Calculated properties

crystal & symmetry & theory & remark & result \\
\hline
AlGaAsSb & P3m1 & SevenNet-l3i5 (machine-learned potential) & - & C$_{44}$ 21.29 GPa \\
MgZnGe2O6 & R3 & rigid-ion Morse (force field) & - & C$_{44}$ 59.90 GPa; Poisson's ratio (Voigt–Reuss–Hill average) 0.295; longitudinal wave velocity of the polycrystalline aggregate 7.431 km s⁻¹; isotropic aggregate V$_{S}$ 4.003 km s⁻¹; θ$_{D}$ from elastic constants 621.2 K \\
SnMgAs$_{2}$ & R3m & RPBE & - & C$_{44}$ 14.68 GPa \\
MnFeNi2 & I-4m2 & MEAM (force field) & - & C$_{44}$ 79.02 GPa; Poisson's ratio (Voigt–Reuss–Hill average) 0.338; longitudinal wave velocity of the polycrystalline aggregate 5.517 km s⁻¹; isotropic aggregate V$_{S}$ 2.732 km s⁻¹; θ$_{D}$ from elastic constants 403.3 K \\
AlGa$_{2}$In$_{2}$P$_{5}$ & R3m & SevenNet-l3i5 (machine-learned potential) & - & C$_{44}$ 31.19 GPa \\
ZrZn$_{4}$P$_{2}$As$_{2}$ & P4/mmm & SevenNet-0 (machine-learned potential) & - & C$_{44}$ 16.58 GPa \\
In$_{3}$P$_{2}$As & I$\bar{4}$m2 & PET-OMAD-S (machine-learned potential) & - & C$_{44}$ 39.25 GPa; Poisson's ratio (Voigt–Reuss–Hill average) 0.295; hardness (Vickers, empirical estimate) 4.399 GPa; longitudinal wave velocity of the polycrystalline aggregate 4.451 km s⁻¹; isotropic aggregate V$_{S}$ 2.399 km s⁻¹; θ$_{D}$ from elastic constants 268.1 K \\
In2TeSe & R3m & LDA & doubtful & C$_{44}$ 10.92 GPa; Poisson's ratio (Voigt–Reuss–Hill average) 0.267 \\
GaYO$_{3}$ & R32 & PBEsol & - & C$_{44}$ 59.49 GPa; highest Gamma-point phonon wavenumber of the calculated cell 629.6 cm-1; Poisson's ratio (Voigt–Reuss–Hill average) 0.335; longitudinal wave velocity of the polycrystalline aggregate 6.717 km s⁻¹; isotropic aggregate V$_{S}$ 3.344 km s⁻¹; θ$_{D}$ from elastic constants 488.0 K \\
Ru7Ir3 & P3m1 & MACE-MPA-0 (machine-learned potential) & - & C$_{44}$ 183.6 GPa \\
Sn$_{2}$GeSi & R$\bar{3}$m & GFN1-xTB (tight binding) & - & C$_{44}$ 15.70 GPa \\
CaHfS$_{3}$ (calcium hafnium sulfide) & R32 & PET-MAD-S 1.6+D3(BJ) (machine-learned potential) & - & C$_{44}$ 40.41 GPa; highest Gamma-point phonon wavenumber of the calculated cell 375.6 cm-1 \\